Calculated properties

According to hybrid DFT (HSE06), the lithium vanadium tungsten nitride Li2V3WN6 (C2/m) has a sizes of the largest moments within atomic spheres (V) of 1.04 μB. According to hybrid DFT (HSE06), C18H12CuN2O2 (P21/c) has a sizes of the largest moments within atomic spheres (Cu) of 0.72 μB. According to hybrid DFT (HSE06), the copper magnesium manganese oxide CuMgMn3O8 (C2/m) has a sizes of the largest moments within atomic spheres (Mn) of 2.72 μB and a sizes of the largest moments within atomic spheres (Cu) of 0.76 μB. At the hybrid DFT (HSE06) level, the barium iron chloride Ba2FeCl6 (P21/c) shows a sizes of the largest moments within atomic spheres (Fe) of 3.60 μB. According to hybrid DFT (HSE06), the cesium strontium chromium chloride CsSrCrCl6 (P312) has a sizes of the largest moments within atomic spheres (Cr) of 2.78 μB. At the hybrid DFT (HSE06) level, Mn5Sn(PO4)6 (P1) shows a sizes of the largest moments within atomic spheres (Mn) of 4.29 μB. At the hybrid DFT (HSE06) level, Sr3Co2O4Cl2 (I4/mmm) shows a sizes of the largest moments within atomic spheres (Co) of 2.52 μB. At the hybrid DFT (HSE06) level, Cr3SBr7 (P3m1) shows a sizes of the largest moments within atomic spheres (Cr) of 2.87 μB and a sizes of the largest moments within atomic spheres (S) of 0.19 μB. At the hybrid DFT (HSE06) level, Sr3LaCo2Ta2O12 (Pm) shows a sizes of the largest moments within atomic spheres (Co) of 3.05 μB and a sizes of the largest moments within atomic spheres (O) of 0.22 μB. At the hybrid DFT (HSE06) level, Bi2Cu(SeO3)4 (P21/c) shows a sizes of the largest moments within atomic spheres (Cu) of 0.74 μB. According to hybrid DFT (HSE06), CaCo3O(PO4)3 (P21/m) has a sizes of the largest moments within atomic spheres (Co) of 3.12 μB and a sizes of the largest moments within atomic spheres (O) of 0.19 μB. At the hybrid DFT (HSE06) level, the strontium fluoride SrF3 (Cmcm) shows a sizes of the largest moments within atomic spheres (F) of 0.47 μB.